YScPt4Al2 (P-6m2) was studied in r2SCAN meta-GGA, where its formation enthalpy equals -1.25 eV per atom. Within r2SCAN+rVV10 shifted to the HSE06 gap, Cs4SnS4 (P4_2/nmc) is found to have a zero-frequency electronic refractive index of 1.92, a high-frequency relative permittivity of 3.68, a refractive index at 589 nm of 1.98, a long-wavelength Δn of 0.005, a Δn at 589 nm of 0.004 and a V_d of 18. Fr2Ga2As2Se (C2/m) was studied in r2SCAN+rVV10, where its theoretical E_gap equals 0.69 eV. Within r2SCAN meta-GGA, La5Ge3F (I4/mcm) is found to have a net magnetization of 0.20 μ_B/atom.